Calculated properties

## bare β-Ga2O3 (010) surface, surface Ga atom (bonded to 3 O, and to Cl of the adsorbate; 0.1 Å below the adsorbate-free surface's top heavy atom; Ga-O 1.76 to 1.87 Å, Ga-adsorbate Cl 2.36 Å) beside reacted SiMe3Cl (split into C3H9Si (on O) and Cl (on Ga)), surface coverage 0.73 nm⁻²
HSE06 ΔSCF on r²SCAN+rVV10 geometries results
remark: its lab check passed, but had no case like this; the surface is metastable, as it has a lower form; its calibration, in a metal, may not carry over; other products may be lower
Ga 2p3/2 core ionization energy (relative to the vacuum level of the surface with no adsorbate, calibrated using one experimental peak): 1123.30 eV